When non-polar orthorhombic (Pbcn) HfO2 with Al on 6.25% of the cation sites and Nb on 6.25% of the cation sites (clamped to the polar phase's (001) plane at 0% biaxial strain, in its own lowest orientation, one quasi-random Hf28Al2Nb2O64 cell) is calculated with HSE06 on r2SCAN+rVV10 geometries (remark: not checked against measurements), the highest filled level relative to the polar Pca21 film's (aligned at the anions) is -0.21 eV and the lowest empty level relative to the polar Pca21 film's (aligned at the anions) is 0.02 eV.
We ran ωB97M-V//r2SCAN+rVV10 on InMe3 adsorbed on a free monolayer of MoSe2 (coverage 0.66 per nm², intact) (remark: not checked against measurements) and found that its adsorption energy (negative if bound) is -0.64 eV.